Simulation summary

Compound & System & Method & Ionisation energy [eV] \\
\hline
Sc2Ge2S5 & two-dimensional structure & HSE06 & 6.35 \\